Calculated properties

Task: estimate the r2SCAN result for a neutral carbon monovacancy (VC) (site 4 of 5) in HfNb3WC5 (R3m) (40-atom cell).
Answer: mean outward NN displacement Δr around the defect 0.036 angstrom and maximum atomic displacement in the host lattice 0.068 angstrom

Task: estimate the PBEsol result for the (010) surface of MgHgS2 (Cm) (5.7 Å film).
Answer: conduction band minimum below the vacuum level 3.64 eV